crystal & symmetry & case & method & calculated electronic band gap [eV] \\
\hline
RhMn & Pm-3m & on the lattice of RhGa & AM05 & 0.00 \\